{"compound": "BaNbTeO6", "space_group": "P-31c", "method": "r²SCAN", "permittivity at 633 nm (ε1)": 3.4, "permittivity at 633 nm (ε2)": 4.5}
{"compound": "RaNiAtO6", "space_group": "C2", "method": "HSE06", "calculated band gap [eV]": 2.12}
{"compound": "BaCa2Ge3O9", "space_group": "P-1", "method": "r²SCAN", "bulk modulus [GPa]": 80}
{"compound": "RuCuZnAl", "space_group": "Pmmm", "method": "r²SCAN", "quadrupole coupling size (Cu) [MHz]": 25.9, "highest NQR line (Cu) [MHz]": 13.2, "field gradient Vzz (Zn) [×10²¹ V/m²]": 4.93, "field gradient's asymmetry (Zn)": 0.48, "quadrupole coupling size (Zn) [MHz]": 14.5, "highest NQR line (Zn) [MHz]": 4.19}
{"compound": "TaRu3P2", "space_group": "Pmc21", "method": "r²SCAN", "absorption of a small sphere in water (400 to 700 nm) [μm²/μm³]": 9.3, "absorption of a small sphere in water (700 to 1350 nm) [μm²/μm³]": 2.7}
{"compound": "Y5Mg4Hf", "space_group": "P4/mmm", "method": "r²SCAN", "states at the Fermi level [per eV per atom]": 0.83}
{"compound": "Pb2OBrF", "space_group": "Cmme", "method": "r²SCAN", "hole mass (along a) [m_e]": 1.1, "hole mass (along c) [m_e]": 2.0, "hole mass (along b) [m_e]": 2.8}
{"compound": "CuPdSnS4", "space_group": "Imma", "method": "HSE06", "sizes of the largest moments within atomic spheres (Pd) [μB]": 0.44, "sizes of the largest moments within atomic spheres (S) [μB]": 0.11}
{"compound": "RbCdClF2", "space_group": "P4mm", "method": "HSE06", "calculated least direct gap [eV]": 5.01, "calculated band gap with spin-orbit coupling [eV]": 4.97}
{"compound": "Hf6O", "space_group": "P-31m", "method": "r²SCAN", "states at Fermi level with spin-orbit coupling [per eV per atom]": 0.45, "cohesive energy with spin-orbit coupling [eV/atom]": 6.42}
{"compound": "KHIF", "space_group": "Cm", "method": "r2SCAN+rVV10", "electron density of states mass [m_e]": 0.36, "effective density of conduction states at 300 K [per cm³]": 5.3e+18, "distance to the next conduction band [eV]": 1.23, "hole mass [m_e]": 2.9, "hole density of states mass [m_e]": 5.3, "effective density of valence states at 300 K [per cm³]": 3.1e+20}
{"compound": "RbNiInCl6", "space_group": "P312", "method": "r2SCAN+U+rVV10", "formation energy [eV/atom]": -1.47}
{"compound": "VNi2P3", "space_group": "Pmc21", "method": "r²SCAN", "interband ε2 (0.5 eV)": 59, "interband ε2 (0.75 eV)": 40, "interband ε2 (1 eV)": 34, "interband ε2 (1.25 eV)": 26, "interband ε2 (1.5 eV)": 23, "interband ε2 (2 eV)": 18}
{"compound": "CrRh4Zn3", "space_group": "P4/mmm", "method": "r²SCAN", "states at the Fermi level [per eV per atom]": 0.38}
{"compound": "Ag2AlGeTe4", "space_group": "Pmn21", "method": "r2SCAN+rVV10", "plasma frequency [eV]": 2.27, "rms Fermi velocity [×10⁵ m/s]": 5.49, "resistivity times mean free path [×10⁻¹⁶ Ω m²]": 52.5, "lowest plasma frequency [eV]": 0.29, "highest plasma frequency [eV]": 3.84, "resistivity times mean free path along best axis [×10⁻¹⁶ Ω m²]": 18.3}
{"compound": "CaCu2Al3", "space_group": "P6/mmm", "method": "r²SCAN", "interband ε2 (3 eV)": 13, "interband ε2 (5 eV)": 6.4}
{"compound": "BaIn2Sn9", "space_group": "R-3m", "method": "r²SCAN", "plasma frequency [eV]": 4.57, "rms Fermi velocity [×10⁵ m/s]": 6.79, "resistivity times mean free path [×10⁻¹⁶ Ω m²]": 17.0, "lowest plasma frequency [eV]": 4.41, "highest plasma frequency [eV]": 4.88, "resistivity times mean free path along best axis [×10⁻¹⁶ Ω m²]": 15.6}
{"compound": "SrYPd10", "space_group": "Pmmm", "method": "r²SCAN", "mean Bader charge (Sr) [e]": 1.44, "mean Bader charge (Y) [e]": 1.91, "mean Bader charge (Pd) [e]": -0.33}
{"compound": "Ag7Te5", "space_group": "C2/m", "method": "r2SCAN+rVV10", "states at the Fermi level [per eV per atom]": 0.43}
{"compound": "Mg3MnBr8", "space_group": "R-3m", "method": "r2SCAN+U+rVV10", "bulk modulus [GPa]": 22}
{"compound": "BaAlSbSe4", "space_group": "P21/m", "method": "r2SCAN+rVV10", "field gradient Vzz (Ba) [×10²¹ V/m²]": -5.48, "field gradient's asymmetry (Ba)": 0.94, "quadrupole coupling size (Ba) [MHz]": 31.3, "highest NQR line (Ba) [MHz]": 17.8, "field gradient Vzz (Al) [×10²¹ V/m²]": -1.40, "field gradient's asymmetry (Al)": 0.09}
{"compound": "ordered Ba1.5Ca0.5Pb", "space_group": "Ibam", "method": "r²SCAN", "mean Bader basin volume (Ba) [Å³]": 36.1, "mean Bader basin volume (Ca) [Å³]": 17.9, "mean Bader basin volume (Pb) [Å³]": 68.8}
{"compound": "Na2PaNpTe4", "space_group": "P2/m", "method": "r2SCAN+rVV10", "plasma frequency [eV]": 0.87, "rms Fermi velocity [×10⁵ m/s]": 1.86, "resistivity times mean free path [×10⁻¹⁶ Ω m²]": 129, "lowest plasma frequency [eV]": 0.27, "highest plasma frequency [eV]": 1.22, "resistivity times mean free path along best axis [×10⁻¹⁶ Ω m²]": 72.4}
{"compound": "Ag2AsPSe4", "space_group": "P1", "method": "r2SCAN+rVV10 shifted to the HSE06 gap", "calculated onset above band gap [eV]": 0.15, "onset of direct absorption at 10 per μm [eV]": 2.54, "direct absorption at 589 nm [per μm]": 0.00, "efficiency of an ideal solar cell 0.5 μm thick by direct absorption [%]": 14.6}